First-principles data

[r²SCAN+rVV10] vacancy-compensated Sn-doped rocksalt Zn0.67Mg0.33O (Sn on 2.08% and vacancies on 2.08% of all cation sites), stress-free, one quasi-random Zn30Mg16SnO48 cell: Bader charge of Zn (average) = 1.32 e, Bader charge of Mg (average) = 1.75 e, Bader charge of Sn (average) = 2.50 e, Bader charge of O (average) = -1.46 e
[PBEsol at r²SCAN's lattice] Si, H in an interstitial position complexed with a substitutional Pt impurity, charge 0, Cs symmetry: defect bond length d_H-Pt from a single-k-point calculation in the 64-site supercell = 1.637 Å
[DFT-r2SCAN] Ta_Al at the Σ5 (310)[001] STGB of CsCl-type NiAl, one solute atom per 0.78 nm² (remark: not checked against measurements; the host has moments that may be an artifact): Rice-Wang ΔW_sep per solute, most favorable free-surface site on either side of the fracture (< 0 embrittling) = 0.22 eV, areal change in separation energy caused by the solute, for the most favorable site on either fracture surface = 0.05 J/m^2, free-surface segregation energy ΔE_seg^FS in NiAl, relative to the solute on a substitutional bulk site, for the most stable site on either fracture surface (negative = segregation favored) = -0.29 eV
[HSE06-D3(BJ)//r²SCAN+rVV10] crystalline SiO2 in the α-cristobalite form, (101) face, with 4.9 F atoms/nm², ligand transfer F* + Al(CH3)3 → CH3* + AlF(CH3)2, which hands CH3 to a top Si atom (originally bonded to 3 O and 1 F), 1.63 nm² cell (remark: r2SCAN+rVV10 missed its lab check on barriers; a higher saddle may lie on the way): activation energy from the adsorbed state = 0.62 eV, ETS relative to the separated reactants = 0.13 eV, Ea,rev (from the adsorbed products) = 1.54 eV, overall barrier including desorption (largest rise from any state to a later one) = 0.64 eV
[ωB97M-V//ωB97X-D3(BJ)] gas-phase dissociative electron attachment e⁻ + SnH3(OMe) → SnH2(OMe) + H⁻ (remark: not checked against measurements): thermochemical onset at 0 K = 2.37 eV
[LAK on r²SCAN geometries] low-density non-crystalline InGaZnO4 (mass density 5.24 g/cm³), O atom (bonded to 2 In and 2 Zn; 3.43 Å from the defect) at interstitial H (charge -1; as a hydroxyl; nearest metals Zn at 2.7 Å, In at 2.8 Å, Ga at 2.8 Å, In at 3.0 Å and Zn at 3.1 Å) (remark: such values missed their lab check; a learned potential made the glass; metals trap two of the electrons, and in HSE06 such forms are almost never as stable as charge +1; includes a lasting rearrangement of the glass): ¹⁷O QCC (C_Q) = 1.61 MHz
[ωB97M-V//ωB97X-D3(BJ)] gaseous Mo(CO)4(NH3), name: amminetetracarbonylmolybdenum: contribution of carbon 2p atomic orbitals to the molecular orbital holding the excess electron in the relaxed anion = 41 %, contribution of molybdenum 4d atomic orbitals to the molecular orbital holding the excess electron in the relaxed anion = 23 %, contribution of oxygen 2p atomic orbitals to the molecular orbital holding the excess electron in the relaxed anion = 15 %, contribution of molybdenum 5s atomic orbitals to the molecular orbital holding the excess electron in the relaxed anion = 6 %, contribution of carbon 2s atomic orbitals to the molecular orbital holding the excess electron in the relaxed anion = 4 %, fraction of the relaxed anion's excess-electron orbital outside the occupied free-atom shells = 10 %
[CCSD(T)//ωB97X-D3(BJ)] the gas-phase dissociative electron attachment e⁻ + InMe2I → InMeI + CH3⁻ (remark: not checked against measurements): thermochemical onset at 0 K = 2.57 eV
[harmonic transition-state theory on rev-vdW-DF2] cleavage of chain-like *C6 into 2 *CCC on the Si-terminated (10-12) facet of TaSi2, chain-C6: a chain of bare carbon atoms (remark: this method missed its lab check on barriers; the surface itself rearranges; a much lower path may exist): log10 of the forward rate constant in s⁻¹ at 200 °C = -3.1, log10 of the forward rate constant in s⁻¹ at 300 °C = 0.0, log10 of the forward rate constant in s⁻¹ at 400 °C = 2.2, base-10 logarithm of the per-site reverse rate constant in s⁻¹ at 300 °C and unit coverages = -3.3
[r²SCAN + Kubo-Greenwood on PBEsol geometries] Ti (P6_3/mmc, no. 194), random distribution of Al on the Ti sublattice, 3.1 per 100 lattice sites, atoms at rest, averaged over directions (remark: not checked against measurements; the extrapolation to zero broadening is over 20% unsure): residual electrical resistivity = 49.1 uOhm cm, ratio of residual resistivity ρ0 to defect content = 16 μΩ cm per % of sites
[HSE06 ΔSCF on r²SCAN+rVV10 geometries] β-phase Ga2O3 (010) facet with a hydroxyl layer of 5.8 terminally bound and 5.8 bridge-bonded OH per nm², C atom (in C6H6N; bonded to N and 2 C) of the adsorbed product of the step OH* + aniline → NHPh* + H2O, coverage 0.73 per nm² (remark: not checked against measurements; the product may have lower forms): shift in carbon 1s binding energy from that of carbon bonded to nitrogen and 2 carbon atoms in aniline vapour = -1.27 eV
[ωB97M-V//ωB97X-D3(BJ)] the gas-phase dissociative ionization e⁻ + RhCp(C2H4)(CO) → Rh(C2H4)(CO)⁺ + Cp + 2 e⁻ (remark: not checked against measurements; a ground state's spin is unsure): thermochemical onset at 0 K = 10.76 eV